DFT results

| Crystal | Space group | System | Functional | Remark | Result |
|---|---|---|---|---|---|
| NH2/NH-terminated β-Si3N4(0001) (6.0 NH2 nm⁻², 6.0 NH nm⁻²) | - | band of the N-H stretch of hydrogen-bonded NH bonded to Mo and Si (one mode per cell) at the reacting site after the step N-H* + Mo(NtBu)2(NMe2)2 → N-Mo(NtBu)2(NMe2)* + HNMe2, lateral cell size 1.5 nm² | rev-vdW-DF2 | not checked against measurements; the product may have lower forms | infrared intensity (per cell, field normal to the surface) 74 km/mol |
| arsenic dangling bond with three Ga neighbours plus an added F atom, near the interface of a HfO2 on GaAs(110) stack | - | 0.9 Å into GaAs from interface 1 (top (110) face of GaAs, in contact with HfO2) | DFT-HSE06 | one site in one model; the passivant doesn't stay bonded at the defect; the defect moves or rebonds away from this site | net spin moment (charge state -2) 0.00 μB; length of the F atom's shortest bond, to Hf (charge state -2) 2.135 Å; intrinsic atomic orbital (IAO) charge of the F atom (charge state -2) -0.50 e |
| monoclinic zirconium(IV) oxide | P21/c | Si–N complex (Si_Zr–N_O), charge 0, spin 1/2, on the O site with 4 Zr at a mean 2.21 Å, about C1 symmetry, nucleus: O with 3 Zr at 2.05 to 2.15 Å, 3.24 Å from the atom with the most spin | r2SCAN on HSE06 geometries | this charge is never the stable one; in a test radical the isotropic part was over 25% off the all-electron value | isotropic ¹⁷O hyperfine coupling a -2.64 MHz; axial ¹⁷O hyperfine coupling b (A∥ = a + 2b) -2.05 MHz |
| Nb (columbium) | Im-3m | shear plane (112), shear direction [11-1], remaining stresses zero | DFT-r2SCAN | the structure may change to another form before the highest stress | true shear stress (at 28% shear strain) 11.4 GPa |
| amorphous InGaZnO4 (cooled at 3 K/ps) | - | O atom (bonded to 1 In and 2 Ga; 2.98 Å from the defect) at an O vacancy with one H 2.1 Å away (charge -1; as H on metal; the missing O was bonded to 2 In, 1 Ga and 1 Zn; the metals nearest to the vacant site are In at 1.3 Å, In at 2.1 Å, Ga at 2.3 Å, Zn at 2.7 Å and Ga at 3.4 Å) | DFT-r2SCAN | such values missed their lab check; a learned potential made the glass; metals trap two of the electrons, and in HSE06 such forms are almost never as stable as charge +1 | quadrupole coupling C_Q of ¹⁷O 3.81 MHz; field-gradient asymmetry η 0.45 |
| α-cristobalite SiO2(101) terminated by 4.9 non-geminal single silanol groups per nm² | - | reaction O-SiH2I* + H2O → O-SiH2(OH)* + HI (co-reactant's ligand exchange; following O-H* + SiH2I2 → O-SiH2I* + HI; the grafted Si is bonded to one O of the surface), 1.63 nm² slab cell | transition-state theory on rev-vdW-DF2//r2SCAN+rVV10 | r2SCAN+rVV10 missed its lab check on barriers | log10 of the rate of crossing the barrier in s⁻¹ (from the gas at 1 Torr, per free site, 100 °C) 1.2; log10 of the rate of crossing the barrier in s⁻¹ (from the gas at 1 Torr, per free site, 200 °C) 1.1; log10 of the rate of crossing the barrier in s⁻¹ (from the gas at 1 Torr, per free site, 300 °C) 1.1; log10 of the rate of crossing the barrier in s⁻¹ (from the gas at 1 Torr, per free site, 400 °C) 1.0; log10 of the rate constant of crossing the barrier in s⁻¹ (from the adsorbed state, 100 °C) 3.9; log10 of the rate constant of crossing the barrier in s⁻¹ (from the adsorbed state, 200 °C) 5.5 |
| CH3OH* → CH3O* + H* step on the (0001) facet of Ru precovered with 1.3 hfac per nm² | - | 1.59 nm² cell, hfac: hexafluoroacetylacetonate | RPBE//rev-vdW-DF2 | the barrier may be too high, as the path starts above the reactants' lowest state; any barrier to entering the layer is left out | energy of the transition state relative to the gas-phase reactant 0.72 eV |
| ordered In0.5Al0.5P | P-4m2 | interstitial B (B_i) | DFT-r2SCAN | - | distance from the B atom to its nearest neighbour, P (charge +3) 1.95 Å; distance from the B atom to its nearest neighbour, P (charge +1) 1.87 Å; distance from the B atom to its nearest neighbour, P (charge 0) 1.89 Å; distance from the B atom to its nearest neighbour, P (charge -1) 1.94 Å; distance from the B atom to its nearest neighbour, P (charge -2) 1.84 Å |
| non-polar orthorhombic (Pbcn) Hf0.5Zr0.5O2 with N on 3.12% of the anion sites and F on 3.12% of the anion sites | - | stress-free, one quasi-random Hf16Zr16O60N2F2 cell | DFT-r2SCAN | not checked against measurements | shortest edge of the pseudocubic cell 4.963 Å; middle edge of the pseudocubic cell 5.232 Å; longest edge of the pseudocubic cell 5.720 Å |
| the reaction Ni(dmap)2* → Ni(dmap)* + dmap* on Al/Ni-terminated NiAl(110) precovered with 1.8 dmap per nm² | - | 1.64 nm² cell, dmap: 1-dimethylamino-2-propoxide | harmonic transition-state theory on optB88-vdW//rev-vdW-DF2 | the same calculation in rev-vdW-DF2 missed its lab check on clean surfaces' barriers; the layer rearranges into a higher form than its reference, and a lower one may exist; the search may have missed a lower arrangement of the layer; DFT didn't follow the whole path; may be too fast, as any rise to the separated fragments isn't counted | log10 of the forward rate constant in s⁻¹ (200 °C) 3.8; log10 of the forward rate constant in s⁻¹ (300 °C) 5.3; log10 of the forward rate constant in s⁻¹ (400 °C) 6.4 |
| vapor-phase ligand metathesis of NbBr5 with SiH2I2 giving NbBr4I and SiH2BrI | - | - | ωB97X-D3(BJ) | - | Nb-Br distance (reacting bond in the first reactant) 2.45 Å; Nb-Br Mayer bond order (reacting bond in the first reactant) 1.16; Hirshfeld charge on the Nb in the first reactant 0.61 e; Si-I distance (reacting bond in the second reactant) 2.41 Å; Si-I Mayer bond order (reacting bond in the second reactant) 1.18; Hirshfeld charge on the Si in the second reactant 0.24 e |
| amorphous gallium-zinc oxide (1:5 Ga:Zn) | - | Zn atom (bonded to 4 O; 3.70 Å from the defect) at an O vacancy (charge 0; the missing O was bonded to 1 Ga and 2 Zn; nearest metals Ga at 1.5 Å, Zn at 1.5 Å, Zn at 1.8 Å, Ga at 3.1 Å and Zn at 3.2 Å) | DFT-r2SCAN | not checked against measurements; a learned potential made the glass; with the core hole its sign may differ | initial-state Zn 1s binding-energy shift (relative to its element's mean in the defect-free film) 0.15 eV; initial-state Zn 1s binding-energy shift (relative to the same atom without the defect) 0.00 eV |
| the second intermediate in the aqueous cleavage of the Zr-O bond of ZrF3-OZr(OH)3 (a cluster model of ZrO2) by HF | - | 3 further explicit waters, etchant at 1 mol/L, a path on which the metal first binds the new group; at this point: with the bond whole and a new group other than water on the metal | B3LYP-D4/C-PCM | - | Zr-O distance (bond to the leaving group) 2.161 Å |
| hydroxylated anatase TiO2(001) surface (4.7 terminal OH/nm²) | - | surface Ti atom (bonded to 5 O, and to N of the adsorbate; 1.6 Å below the adsorbate-free surface's top heavy atom) beside intact adsorbed NH3, at a coverage of 0.78/nm² | r2SCAN ΔSCF on r2SCAN+rVV10 geometries | the real surface's full reconstruction is left out; at best metastable, as a reacted form is lower; less sure for a transition metal in a compound | core-level Ti 2p3/2 binding-energy shift (relative to the substrate's own line) -0.06 eV; initial-state part of the Ti 2p3/2 shift (relative to the substrate's own line) -0.24 eV; final-state (screening) part of the Ti 2p3/2 shift (relative to the substrate's own line) 0.18 eV |
| Ge (germanium) | - | interstitial C (C_i), at the measured lattice, charge +1, spin 1/2, about C2v symmetry, nucleus: Ge with 4 Ge at 2.44 to 2.45 Å, 7.31 Å from the atom with the most spin, mean of 4 alike | DD-PBE0 on HSE06 geometries | the isotropic part lacks core polarization | isotropic ⁷³Ge hyperfine coupling a -1.45 MHz; axial ⁷³Ge hyperfine coupling b (A∥ = a + 2b) -0.27 MHz |
| amorphous Ga-Zn oxide (Ga:Zn = 1:1) | - | O atom (neighbours Ga at 1.85 Å (which has 4 O), Ga at 1.86 Å (4 O), Zn at 2.10 Å (3 O); 3.36 Å from the defect) at an O vacancy (charge 0; the missing O was bonded to 2 Ga and 1 Zn; nearest metals Ga at 1.6 Å, Zn at 1.7 Å, Ga at 2.8 Å, Zn at 3.0 Å and Ga at 3.2 Å), 1 eV broadening, energy scale calibrated to ZnO's measured peak | r2SCAN with half a core hole | not checked against measurements; a learned potential made the glass | peak cross-section of the O K-edge absorption (1st of 3 peaks) 1.10 Mb; peak cross-section of the O K-edge absorption (2nd of 3 peaks) 0.47 Mb; peak cross-section of the O K-edge absorption (3rd of 3 peaks) 0.51 Mb |
| amorphous gallium-zinc oxide (5:1 Ga:Zn) | - | O atom (bonded to 3 Ga; 3.21 Å from the defect) (the lower in coupling of 2 such) at an O vacancy (charge 0; the missing O was bonded to 3 Ga; nearest metals Ga at 1.6 Å, Ga at 1.6 Å, Ga at 2.9 Å, Zn at 3.7 Å and Ga at 3.7 Å) | LAK on r2SCAN geometries | such values missed their lab check; a learned potential made the glass | quadrupole coupling C_Q of ¹⁷O 4.29 MHz |
| hydroxylated wz-ZnO(0001) (5.6 μ-OH nm⁻²) | - | O atom (in C2H7OSn; bonded to H and Sn, and to Zn of the surface; donating an H bond to O) of the adsorbed product of the step O-SnMe3* + H2O → O-SnMe2(OH)* + CH4 (earlier: SnMe4 binds at O-H and loses Me as CH4), at a coverage of 0.92/nm² | r2SCAN ΔSCF on r2SCAN+rVV10 geometries | its lab check passed, but had no case like this; the slab has an unscreened polarization field; the product may have lower forms | final-state (screening) part of the O 1s shift (relative to the substrate's own line) 0.75 eV |
| amorphous indium-gallium oxide (1:5 In:Ga) | - | Ga atom (bonded to 5 O; to 4 O without the defect; 3.76 Å from the defect) at an O vacancy with two H 4.0 and 5.8 Å away (charge +2; as one H on metal and a hydroxyl; the missing O was bonded to 3 Ga; the metals nearest to the vacant site are Ga at 2.1 Å, Ga at 2.2 Å, Ga at 2.6 Å, Ga at 2.8 Å and Ga at 3.0 Å) | DFT-r2SCAN | such values missed their lab check; a learned potential made the glass; includes a lasting rearrangement of the glass | quadrupole coupling C_Q of ⁷¹Ga 15.9 MHz; field-gradient asymmetry η 0.83 |
| antiferroelectric PZO | - | Er substitutional on Pb, 4h site, CN = 8 (O), d_avg = 2.73 Å | r2SCAN with HSE06 band edges | this method missed its lab check on levels | zero phonon line (hole capture at charge -1) 3.24 eV; relaxation energy (hole capture at charge -1) 0.82 eV; mean phonon energy (hole capture at charge -1) 42 meV; classical barrier to nonradiative capture (hole capture at charge -1) 1.81 eV; emission width at 300 K (hole capture at charge -1) 0.53 eV |
| amorphous oxide with a metal composition of In:Ga:Zn = 2:1:3 | - | O atom (bonded to 2 In and 2 Zn; 3.00 Å from the defect) at interstitial H (charge -1; as H on metal; nearest metals Zn at 1.7 Å, Zn at 1.7 Å, Zn at 2.6 Å, Zn at 2.7 Å and Zn at 3.0 Å) | DFT-r2SCAN | not checked against measurements; a learned potential made the glass; usually not the lowest form at this charge; includes a lasting rearrangement of the glass; without the cell's charged background, about 0.2 eV higher per unit of positive charge; with the core hole its sign may differ | initial-state O 1s binding-energy shift (relative to its element's mean in the defect-free film) -0.33 eV; initial-state O 1s binding-energy shift (relative to the same atom without the defect) -0.03 eV |
| the gas-phase dissociative electron attachment e⁻ + PCl2(hmds) → PCl2 + hmds⁻ | - | hmds: bis(trimethylsilyl)amido | r2SCAN-D4//ωB97X-D3(BJ) | not checked against measurements | thermochemical threshold energy at 0 K 0.89 eV |
| RuCl2(CO)3 + H → RuCl(CO)3 + HCl reaction with all species adsorbed on Al/Ru-terminated RuAl(110) | - | - | optB88-vdW//rev-vdW-DF2 | this method puts whole depositions too far uphill | reaction energy (each species adsorbed separately) 0.93 eV |
| conversion of Ta(CH3O)(NH2)* + H* to Ta(NH2)* + CH3OH* on the N termination of ε-TaN(10-11) | - | - | rev-vdW-DF2 | the saddle is only one stage's, and another may be higher; DFT didn't follow the whole path | Ta-O distance in the transition state (breaking bond) 4.58 Å; O-H distance in the transition state (forming bond) 0.98 Å; magnitude of the transition state's imaginary frequency (rigid slab) 99 cm-1; net Bader charge on the adsorbate in the transition state 0.68 e; zero-point correction to the forward barrier 0.04 eV |